| crystal | space group | method | total magnetic moment per atom [Bohr magnetons per atom] |
|---|---|---|---|
| Sc6Ni2Ga | Immm | r2SCAN | 0.00 |
| ScZrTi$_{2}$Sb$_{2}$ | I4mm, no. 107 | r2SCAN | 0.00 |
| CuRhF$_{5}$ | C2/c, no. 15 | r2SCAN+rVV10 | 0.00 |
| Ba$_{8}$CuAu$_{3}$ | R$\bar{3}$m, no. 166 | r2SCAN+rVV10 | 0.06 |
| Zr$_{3}$TiN | C2/m, no. 12 | r2SCAN | 0.00 |
| GdRh$_{5}$ | P6/mmm, no. 191 | r2SCAN | 1.15 |
| ScV$_{4}$Mn$_{5}$ | P4/mmm, no. 123 | r2SCAN | 0.48 |
| EuZn2 | Imma | r2SCAN | 0.00 |
| PaOAt$_{2}$ | R3m, no. 160 | r2SCAN+rVV10 | 0.25 |
| Rb$_{2}$CuCoF$_{6}$ | Cmmm, no. 65 | r2SCAN+U | 0.00 |
| KAg$_{2}$CrCl$_{6}$ | R3, no. 146 | r2SCAN+U+rVV10 | 0.30 |
| SnNbO$_{4}$ | Cm, no. 8 | r2SCAN | 0.00 |